{"compound": "tetragonal Cs2NbO6Ta", "space_group": "#123", "method": "PBE", "mean electron mass [m_e]": 0.40}
{"compound": "tetragonal BaHf2O6Pb", "space_group": "#107", "method": "LDA", "theoretical band gap [eV]": 3.42}
{"compound": "trigonal SSeSi", "space_group": "#156", "method": "optB88-vdW", "elastic constant C33 [GPa]": 37.05, "elastic constant C44 [GPa]": 10.25, "Poisson's ratio (Hill average)": 0.235}
{"compound": "hexagonal AgRu", "space_group": "#187", "method": "r2SCAN", "remark": "doubtful", "largest spin moment on one atom [μB]": 1.407}